First-principles data

1. gaseous CoCp(CO)(NMe3)⁺, doublet, cation of: carbonyl(cyclopentadienyl)(trimethylamine)cobalt: ωB97X-D3(BJ) spin population (Hirshfeld) of coordinated CO 0.00, trimethylamine-ligand Hirshfeld spin population 0.01